SiSe2 in P4_2/mnm, No. 136
functional: GGA-PBEsol
frequency of the lowest Γ-point optical mode (negative values denote imaginary frequencies): -117.0 1/cm

Mo2S3Te in P3m1, No. 156, +1.5% strain along [0001], no Poisson relaxation
functional: PBE+D3(BJ)
frequency of the lowest Γ-point optical mode (negative values denote imaginary frequencies): 30.86 1/cm

TaWCP in P3m1
functional: PET-OMAD-S (machine-learned potential)
frequency of the lowest Γ-point optical mode (negative values denote imaginary frequencies): 77.29 1/cm

PbRbBr3 in Pm-3m, No. 221, at a pressure of 2 GPa
functional: LDA
frequency of the lowest Γ-point optical mode (negative values denote imaginary frequencies): -39.65 1/cm

cubic perovskite SnPbO3
functional: r²SCAN
frequency of the lowest Γ-point optical mode (negative values denote imaginary frequencies): -115.1 1/cm

TaTiBa2O6 in Fm-3m, No. 225
functional: MACE-MPA-0 (machine-learned potential)
frequency of the lowest Γ-point optical mode (negative values denote imaginary frequencies): 117.0 1/cm

BiOF in R-3m, No. 166, biaxially strained by -3.6% in the (0001) plane, cell otherwise fixed
functional: GGA-PBEsol
frequency of the lowest Γ-point optical mode (negative values denote imaginary frequencies): 74.74 1/cm
orientationally averaged electronic relative permittivity ε_r,∞: 4.857
isotropically averaged refractive index n(λ → ∞): 2.204
optical anisotropy Δn (n_e − n_o): -0.127
experiment: unstrained BiOF (zavaritskite, P4/nmm): refractive index 2.213 (at 589 nm)

GeSi5 in I-4m2, No. 119
functional: PET-MAD-S 1.6 (machine-learned potential)
frequency of the lowest Γ-point optical mode (negative values denote imaginary frequencies): 122.0 1/cm